Simulation summary

Compound & Case & Functional & Remark & ⁷¹Ga quadrupolar coupling constant C_Q [MHz] & Asymmetry parameter of the nuclear quadrupole interaction \\
\hline
a-InGaZnO4 (cooling rate 270 K/ps) & Ga atom (neighbours O at 1.83, 1.83 and 1.84 Å; H at 1.64 Å; nearest metal Zn at 2.93 Å; 1.64 Å from the defect) at an O vacancy holding one H (charge +1; as H on metal; the missing O was bonded to 1 Ga and 3 Zn; nearest metals Ga at 1.8 Å, Zn at 2.1 Å, Zn at 2.3 Å, Zn at 2.8 Å and Zn at 2.9 Å) & DFT-r2SCAN & such values missed their lab check; a learned potential made the glass; the sign means little, as η is near 1 & 10.5 & 0.88 \\